First-principles data

compound; symmetry; method; shear modulus G [GPa]; Young's modulus (Y) [GPa]
tetragonal HfV₂Ga₄ intermetallic; I4/mmm, no. 139; r2SCAN; 94; 228